First-principles data

1. In2Ag2Ba in No. 139: r²SCAN volume-specific absorption cross-section σ_abs/V of a small sphere in H₂O (400–700 nm) 25 μm²/μm³, volume-specific absorption cross-section σ_abs/V of a small sphere in H₂O (700–1350 nm) 4.4 μm²/μm³
2. Pt2Hf3Si3 in No. 63: r²SCAN volume-specific absorption cross-section σ_abs/V of a small sphere in H₂O (400–700 nm) 12 μm²/μm³, volume-specific absorption cross-section σ_abs/V of a small sphere in H₂O (700–1350 nm) 5.2 μm²/μm³
3. Ag3Y2La3 in No. 71: r²SCAN volume-specific absorption cross-section σ_abs/V of a small sphere in H₂O (400–700 nm) 24 μm²/μm³, volume-specific absorption cross-section σ_abs/V of a small sphere in H₂O (700–1350 nm) 6.4 μm²/μm³
4. ZnPt4Y in No. 216: r²SCAN volume-specific absorption cross-section σ_abs/V of a small sphere in H₂O (400–700 nm) 13 μm²/μm³, volume-specific absorption cross-section σ_abs/V of a small sphere in H₂O (700–1350 nm) 5.3 μm²/μm³
5. Zn2Pd2MgLa in No. 164: r²SCAN volume-specific absorption cross-section σ_abs/V of a small sphere in H₂O (400–700 nm) 25 μm²/μm³, volume-specific absorption cross-section σ_abs/V of a small sphere in H₂O (700–1350 nm) 3.8 μm²/μm³
6. Al5Zn12Ca2 in No. 166: r²SCAN volume-specific absorption cross-section σ_abs/V of a small sphere in H₂O (400–700 nm) 6.9 μm²/μm³, volume-specific absorption cross-section σ_abs/V of a small sphere in H₂O (700–1350 nm) 2.3 μm²/μm³
7. ZnAu4Y2 in No. 12: r²SCAN volume-specific absorption cross-section σ_abs/V of a small sphere in H₂O (400–700 nm) 18 μm²/μm³, volume-specific absorption cross-section σ_abs/V of a small sphere in H₂O (700–1350 nm) 6.0 μm²/μm³
8. Bi4Ba2Sb in No. 139: r²SCAN+rVV10 volume-specific absorption cross-section σ_abs/V of a small sphere in H₂O (400–700 nm) 27 μm²/μm³, volume-specific absorption cross-section σ_abs/V of a small sphere in H₂O (700–1350 nm) 3.1 μm²/μm³
9. Ti8C4N3 in No. 12: r²SCAN volume-specific absorption cross-section σ_abs/V of a small sphere in H₂O (400–700 nm) 16 μm²/μm³, volume-specific absorption cross-section σ_abs/V of a small sphere in H₂O (700–1350 nm) 6.7 μm²/μm³
10. CaIrGa3 in I4mm: r²SCAN volume-specific absorption cross-section σ_abs/V of a small sphere in H₂O (400–700 nm) 24 μm²/μm³, volume-specific absorption cross-section σ_abs/V of a small sphere in H₂O (700–1350 nm) 3.8 μm²/μm³
11. Pd8GaTe2 in C2/m: r²SCAN volume-specific absorption cross-section σ_abs/V of a small sphere in H₂O (400–700 nm) 20 μm²/μm³, volume-specific absorption cross-section σ_abs/V of a small sphere in H₂O (700–1350 nm) 5.8 μm²/μm³
12. ordered In0.5Ga3.5Sn in No. 65: r²SCAN volume-specific absorption cross-section σ_abs/V of a small sphere in H₂O (400–700 nm) 6.9 μm²/μm³, volume-specific absorption cross-section σ_abs/V of a small sphere in H₂O (700–1350 nm) 1.5 μm²/μm³
13. CuNi2Mn in No. 123: r²SCAN volume-specific absorption cross-section σ_abs/V of a small sphere in H₂O (400–700 nm) 16 μm²/μm³, volume-specific absorption cross-section σ_abs/V of a small sphere in H₂O (700–1350 nm) 5.8 μm²/μm³
14. Zr4GeSb in No. 124: r²SCAN volume-specific absorption cross-section σ_abs/V of a small sphere in H₂O (400–700 nm) 15 μm²/μm³, volume-specific absorption cross-section σ_abs/V of a small sphere in H₂O (700–1350 nm) 4.9 μm²/μm³
15. ZnAu2MgLa in No. 119: r²SCAN volume-specific absorption cross-section σ_abs/V of a small sphere in H₂O (400–700 nm) 26 μm²/μm³, volume-specific absorption cross-section σ_abs/V of a small sphere in H₂O (700–1350 nm) 4.5 μm²/μm³
16. Ni3CuC in Pm-3m: r²SCAN volume-specific absorption cross-section σ_abs/V of a small sphere in H₂O (400–700 nm) 24 μm²/μm³, volume-specific absorption cross-section σ_abs/V of a small sphere in H₂O (700–1350 nm) 5.8 μm²/μm³